gas-phase insertion TiCpCl3 + SiCl2 → Ti(SiCl3)CpCl2 by ωB97X-D3(BJ) -> reaction entropy ΔS_r (298 K, 1 bar) -196.6 J/(mol K), ΣZPE(products) − ΣZPE(reactants) 6.1 kJ/mol
gaseous SiMe2(NEt2), name: (diethylamido)dimethylsilicon by ωB97M-V//ωB97X-D3(BJ) (remark: not checked against measurements) -> VIE 6.22 eV, adiabatic ionization energy 5.19 eV, vertical electron affinity EA_v 0.17 eV, adiabatic electron affinity EA_ad 0.94 eV, vertical detachment energy (VDE) of the anion 1.67 eV
single Cu adatom on the Mg(0001) surface by GGA-PBEsol (remark: the same calculation in r2SCAN+rVV10 missed its lab check on metal adatoms) -> E_ad, free-atom reference (negative for exothermic adsorption) -2.779 eV
surface step Ta(C₂H₅)F₄* + H* ⟶ TaF₄* + C₂H₆* on Al₃Ta(110) terminated by Al by rev-vdW-DF2 -> Ta-C bond length in the transition state (breaking bond) 2.46 angstrom, C···H distance in the TS geometry (bond making) 1.35 angstrom, magnitude of the TS imaginary frequency with the slab atoms held fixed 560 cm⁻¹, net atomic Bader charges summed over the adsorbate in the transition state -1.84 e, zero-point energy contribution to the forward activation barrier 0.03 eV
splitting of Si(OSiH₃)F₂-OSiH₃ (model cluster for SiO₂) at its Si–O bond by the HF₂⁻ anion together with the NH₄⁺ cation in aqueous medium, associative route in 1 M pre-associated etchant with 3 extra explicit solvent waters by r²SCAN-D4/SMD//B3LYP-D4 (remark: this method missed its lab check) -> free energy of the pre-reaction complex with respect to the isolated reactants at 25 °C 19.2 kJ/mol, first transition-state free energy referenced to the reactants at infinite separation (silicon–fluorine bond formation, 25 °C) 20.7 kJ/mol, G(first intermediate, adduct) − G(separated reactants) at 25 °C 3.3 kJ/mol, G_rel of TS2 (Si–F forming, 3 × H transfer, 25 °C, zero at isolated reactants) 20.7 kJ/mol, Gibbs energy ΔG of the 2nd intermediate (addition complex) relative to the infinitely separated reactants at 25 °C -5.5 kJ/mol, Gibbs energy ΔG of the Si–O bond-breaking transition state TS3 at 25 °C referenced to infinitely separated reactants 11.5 kJ/mol
SiO₂/4H-SiC(112̄0), Si atom (bonded to 3 C at 1.84 to 1.85 Å; 2.0 Å from the defect's centre; 2.1 Å into the 4H-SiC from the interface) at a C vacancy (charge +2; 3.8 Å into the 4H-SiC from the interface) in a stack by HSE06 ΔSCF (remark: atoms' shifts narrowly missed their lab check; one small model of the interface; the frozen core made Si's shifts 12% too large in test molecules) -> change in the same atom's Si 2p binding energy on introducing the defect 1.18 eV
a-Ta₃N₅, reaction Ta-N + H2O → Ta-OH + H-N of one molecule with one Ta-N bond, at one 1.93 Å bond picked for a low transition state and for a low product, with the attacked Ta bonded to 6 N, and the leaving N to 2 Ta at an angle of 145° to the bond, with the molecule beside it, before it reacts by r²SCAN+rVV10 (remark: a learned potential made the glass; other bonds change too) -> Ta–N distance (attacked atom to leaving atom) 2.00 angstrom, distance between the attacked Ta and the O of the molecule 2.66 angstrom, distance between the attacking molecule's oxygen and the transferring hydrogen 1.01 angstrom, N···H distance (leaving atom to transferred atom) 1.72 angstrom
Pt_4 on Si(111):CH₃, one CH₃ per outermost Si atom, minimum-energy configuration found, non-reacted with the surface by r²SCAN+rVV10 (remark: this method missed its lab check; may include a change of the surface itself; includes a reaction with the surface; rests on an intact structure that is metastable against reacting with the surface) -> single-atom removal energy, referenced to an isolated adatom on the surface -1.02 eV
amorphous MoO3 with 4.1 OH per nm² (a model of molybdenum's native oxide), reaction O-H* + MoO2(acac)2 → O-MoO2(acac)* + Hacac (MoO2(acac)2 = bis(acetylacetonato)dioxomolybdenum), 1.46 nm² cell by rev-vdW-DF2//r²SCAN+rVV10 (remark: not checked against measurements; one patch of a glass that a learned potential made) -> reaction energy from the separated reactants to the adsorbed products -0.99 eV
MgO [No. 225], substitutional nitrogen on the oxygen site next to an oxygen vacancy defect (NO–VO), most stable configuration of each charge state by HSE06 hybrid DFT (remark: not checked against measurements) -> trap level E_t − E_v (+1/0) 3.16 eV, shift per unit pressure of the (+1/0) defect level measured from the valence band edge, E_T − E_V -11 meV/GPa, pressure dependence of the (+1/0) level depth below E_C, d(E_C − E_T)/dP 75 meV/GPa
amorphous In₂O₃, O atom (bonded to 4 In at 2.22 to 2.38 Å), quenched structure 1, no defects by r²SCAN with semicore states (remark: such values missed their lab check; a learned potential made the glass) -> C_Q(¹⁷O) -2.23 MHz
Mo(321) with adsorbed CHCCCH by rev-vdW-DF2 (remark: this method missed its lab check) -> adsorption energy E_ads (negative = bound) -5.70 eV, reaction energy of formation from gaseous CH₄ and gaseous H₂ 3.16 eV
electron-impact ion-pair formation from gas-phase SnClI₂ giving SnClI⁺ and I⁻ by ωB97M-V//ωB97X-D3(BJ) (remark: not checked against measurements) -> minimum energy thermochemically required for the reaction at 0 K 7.08 eV
bare Co(0001), surface Co atom (bonded to 9 Co, and to 2 O of the adsorbate; 0.2 Å above the adsorbate-free surface's top heavy atom) beside reacted H2O2 (split into 2 × OH (on Co)), coverage 1.19 per nm² by r²SCAN+rVV10 (remark: other products may be lower) -> shortest Co–Co bond 2.43 angstrom, longest Co–Co bond 2.63 angstrom, surface–adsorbate Co–O bond length 2.03 angstrom
CH₃CHC(O)CHCHCHCH* + O* → CH₂CHC(O)CHCHCHCH* + OH* step on the (111) surface of Ni by RPBE//rev-vdW-DF2 (remark: not checked against measurements; close to its periodic image, so may depend on the cell's size) -> energy change of the surface reaction, each species adsorbed on its own 0.19 eV
host-network oxygen near the interface of a-In₂O₃ covered by a-HfO₂, 2.4 Å into the amorphous In2O3 from interface 1, total charge +1, reaction: O-H → H on another O, sought towards the channel's middle by HISS (remark: one path at one site in one model; not checked against measurements) -> energy barrier from the initial state to the transition state 0.42 eV, activation energy for the reverse reaction, E_a,r 1.73 eV, ΔE_rxn -1.31 eV